Ru7Co [Amm2] (+1% uniaxial strain along [001]) was studied in DFT (LDA), where its DOS near E_F (about ±0.2 eV) equals 0.948 states/eV per atom.
A 2D sheet of SnSeTe was studied in DFT-PBE, where its DOS near E_F (about ±0.2 eV) equals 0.590 states/eV per atom.
Within DFT (LDA), ZrW [Cmmm, orthorhombic] is found to have a DOS near E_F (about ±0.2 eV) of 1.147 states/eV per atom and an average v_F of 5.421 10⁵ m/s.
GeNiSi [F-43m, cubic] was studied in WC, where its DOS near E_F (about ±0.2 eV) equals 0.332 states/eV per atom and its average v_F equals 7.501 10⁵ m/s.
FeCl2 (ferrous chloride) [R-3m, rhombohedral] was studied in rev-vdW-DF2, where its DOS near E_F (about ±0.2 eV) equals 0.808 states/eV per atom, its average v_F equals 1.497 10⁵ m/s, its spin polarization ratio near the Fermi energy equals -100 % and its highest spin moment of any atom equals 3.498 Bohr magnetons. In the lab, it shows an ordered moment of 4.4 μB (hexagonal, for Fe, neutron diffraction).
KLi2CuS2 [P-6m2] was studied in DFT-PBE (remark: doubtful), where its DOS near E_F (about ±0.2 eV) equals 0.024 states/eV per atom.
TaMoS4 [P-6m2, hexagonal] was studied in r²SCAN+D3(BJ)-ATM, where its DOS near E_F (about ±0.2 eV) equals 0.372 states/eV per atom.
Within DFT-PBE, Cr2SeTe [P3m1] (remark: not the ground state) is found to have a DOS near E_F (about ±0.2 eV) of 1.108 states/eV per atom, an average v_F of 2.796 10⁵ m/s and a highest spin moment of any atom of 3.226 Bohr magnetons.